formula & case & method & remark & harmonic vibrational frequency [cm-1] \\
\hline
hydroxylated (101) face of α-cristobalite SiO₂ with 4.9 OH nm⁻² present as single silanols & band of the bend of OH bonded to Hf and Si (one mode per cell) at the reacting site before the step O-Hf(NEtMe)(OH)2* + H2O → O-Hf(OH)3* + HNEtMe (earlier: Hf(NEtMe)4 binds at O-H and loses NEtMe as HNEtMe, then H2O replaces the grafted group's NEtMe with OH, releasing HNEtMe (twice)), cell covering 1.6 square nanometres & PBEsol & such values missed their lab check in r2SCAN+rVV10 & 933 \\